[r2SCAN] H1 Re3 Se4 (P1̄), element: Re: average screening contribution to the Re 4f7/2 shift = 0.45 eV